First-principles data

## TiVO4 (I-4m2), relaxed from F222
DFT-r2SCAN results
remark: doubtful: it includes the strain energy of another functional's geometry
enthalpy of formation: -2.92 eV atom⁻¹

## MgSnO2 (P21/m), [010] axis strained uniaxially by -1%
r2SCAN0 results
calculated VBM–CBM gap: 3.45 eV

## MnVAs2Br2 (Pm)
DFT (LDA) results
remark: doubtful: it includes the strain energy of another functional's geometry
enthalpy of formation: -0.35 eV atom⁻¹

## SnMoS4 (P2/m)
r2SCAN+rVV10 results
DOS near E_F (about ±0.2 eV): 0.382 states/eV per atom

## Ga2S3 (R-3c), lattice fixed to that of In2S3
PBE+D3 results
total DOS at the Fermi energy: 0.020 states/eV per atom

## LaB6 (Pm-3m)
PET-MAD-S 1.6 (machine-learned potential) results
bulk modulus B: 126 GPa
observed: bulk modulus = 170 GPa (200 K, from elastic constants)

## Hf3SnO8 (Amm2)
DFT-PBEsol results
conduction-band effective mass: 0.52 m0

## In2AlAsSb2 (P3m1)
DFT-r2SCAN results
lowest zone-center optical phonon frequency (negative if imaginary): 37.71 cm-1